Calculated properties

ErAs(100) grown on SnO2(110) / r2SCAN+rVV10 / shortest distance across: 2.21 Å / interface dipole: -1.86 eV
InGa2N3 (space group Cmc21) / DFT-HSE06 / least vertical distance from the electrons' band to the next, near its edge, in HSE06, up to 5 eV: 2.64 eV
Y2O3(110) grown on Gd2O3(110) / r2SCAN+rVV10 with HSE06 band edges (remark: 4f levels left out) / valence offset (film less substrate): -0.182 eV / conduction offset (film less substrate): 0.105 eV
Fd-3m NdMg2(100) on Fm-3m KCl(100) / r2SCAN+rVV10 (remark: this method failed a lab check: work of separation) / work of separation: 0.480 J/m²
Zn3Co (space group I4/mmm) / r2SCAN+rVV10 / work of adhesion to MgO(001) by r2SCAN+rVV10: 0.58 J/m² / energy of the interface with MgO(001) by r2SCAN+rVV10: 2.30 J/m² / wetting ratio with MgO(001) by r2SCAN+rVV10: 0.18
TiAlN2(001) [rock salt (100)] grown on BaSiN2(010) / r2SCAN+rVV10 (remark: this method failed a lab check: work of separation) / work of separation: 0.621 J/m²
Li on CdSe(10-10) / DFT-r2SCAN / interface energy: -3.74 J/m²
Xe(111) grown on Sb2Te2Se(0001) / r2SCAN+rVV10 with HSE06 band edges / valence offset (film less substrate): -3.34 eV / conduction offset (film less substrate): 3.43 eV
HfH2(101) grown on Cu(111), fit 2 / r2SCAN+rVV10 / work of separation: 2.64 J/m² / shortest distance across: 1.79 Å / contact potential: -1.23 eV
F-43m CdTe(110) on F-43m AgI(110) / r2SCAN+rVV10 with HSE06 band edges / valence offset (film less substrate): 0.330 eV / conduction offset (film less substrate): -0.655 eV
a-SiO2/(B,V)Ox/a-HfO2 (B:V = 75:25 in the interlayer) / DFT-r2SCAN (remark: a learned potential made the glass) / threshold shift: -0.176 V / added thickness: 2.62 Å / energy per cation from its crystalline oxide: 0.068 eV
cubic perovskite NbBaO3 / DFT-r2SCAN / shear modulus: 100 GPa / Young's modulus: 253 GPa
film of K(110) on Bi2Se3O10(11-1), fit 2 / r2SCAN+rVV10 with HSE06 band edges (remark: this method failed a lab check: a barrier's change between two metals on one substrate) / electron barrier: 0.282 eV / hole barrier: 4.41 eV
Fddd TiGe2(010) on P-3m1 CaMg2As2(0001) / r2SCAN+rVV10 / shortest distance across: 2.51 Å / interface dipole: 1.31 eV
Al0.7Ho0.3O1.5/GaN stack / r2SCAN with hybrid band edges (remark: a learned potential made the glass; this method failed a lab check: barrier for electrons; 4f levels left out) / electron barrier: 2.17 eV
Ga2AsP(100) [zincblende (110)] grown on orthorhombic SrZrO3(010) / r2SCAN+rVV10 with HSE06 band edges / valence offset (film less substrate): 3.41 eV / conduction offset (film less substrate): -0.129 eV
PrAlO3(11-20) grown on Si(110), fit 2 / r2SCAN+rVV10 with HSE06 band edges (remark: 4f levels left out) / valence offset (film less substrate): -4.56 eV / conduction offset (film less substrate): -0.228 eV
Cu(110) grown on Cu2ZnSiTe4(110) / r2SCAN+rVV10 / shortest distance across: 2.41 Å / interface dipole: -0.641 eV
Ta3Nb on ZrO2 / r2SCAN with HSE06 band edges (remark: a learned potential made the glass; doubtful) / hole barrier: 3.98 eV
film of Ir(110) on YOF(01-12), fit 3 / r2SCAN+rVV10 with HSE06 band edges (remark: this method failed a lab check: a barrier's change between two metals on one substrate) / electron barrier: 2.99 eV / hole barrier: 3.67 eV
Al(110) grown on Ca3SnO(110) / r2SCAN+rVV10 / shortest distance across: 2.65 Å / interface dipole: 1.89 eV
PtSeTe/MoTeSe heterobilayer / r2SCAN+rVV10 with HSE06 band edges / electron barrier from the lower sheet into the upper: 0.393 eV
In3Ni on SiO2 / r2SCAN with HSE06 band edges (remark: a learned potential made the glass; doubtful) / hole barrier: 5.13 eV
GaSb(110) grown on tetragonal ZrO2(100), fit 3 / r2SCAN+rVV10 with HSE06 band edges / valence offset (film less substrate): 3.91 eV / conduction offset (film less substrate): -1.17 eV